## Ge$_{3}$As$_{2}$P (space group C2/m)
r2SCAN+rVV10 results
average QTAIM charge of Ge: 0.38 e
average QTAIM charge of As: -0.31 e
average QTAIM charge of P: -0.50 e

## Zn$_{3}$Co$_{4}$ (space group I4/mmm)
r²SCAN results
shortest Co–Co distance: 2.39 Å
distance between the nearest cobalt and zinc atoms: 2.56 Å

## RuLiNa$_{2}$F$_{6}$ (space group P2$_{1}$/c)
r2SCAN shifted to the HSE06 gap results
refractive index at 589 nm in a direction 3° from the a axis: 1.53
RI at 589 nm (along b): 1.54
index of refraction at 589 nm almost perpendicular to the ab-plane: 1.55

## Ta2AuAl (space group Pmmm)
r²SCAN results
reflectance trough wavelength: 530 nm
R at the reflectance dip: 50 %